scheelite-type lead molybdenum oxide | DFT (r2SCAN) | conduction-band effective mass 1.17 m_0
α-sodium metathioantimonite | r2SCAN+rVV10 | conduction-band effective mass 0.39 m_0
CsTlO2 (R-3m) | DFT (r2SCAN) | conduction-band effective mass 0.34 m_0